Simulation summary

| crystal | space group | functional | volume per atom [Å^3/atom] |
|---|---|---|---|
| ZrTiSi2 | P21/m | MACE-MPA-0 (machine-learned potential) | 16.3 |
| Si5C3 | P-43m | MEAM (force field) | 12.8 |
| Cd$_{4}$SeS$_{2}$Te | Pm, #6 | WC | 27.9 |
| GeSb$_{2}$Se$_{2}$Te$_{2}$ | R$\bar{3}$m, #166 | DFT (r2SCAN) | 27.3 |